Crystal  System  Theory  Closest approach of the molecule's In to any inhibitor H atom [Å]  Precursor In height above the top non-hydrogen atom of the undisturbed layer [Å]  net QTAIM (Bader) charge of the adsorbed species [e]
clean Mo(110) surface  trimethylindium adsorbed on a full inhibitor layer of butanethiol (bound by BuSH → C4H9S* + ½ H2; 5.9 per nm²), slab cell with a surface area of 1.54 nm²  r2SCAN+rVV10  2.61  2.7  0.00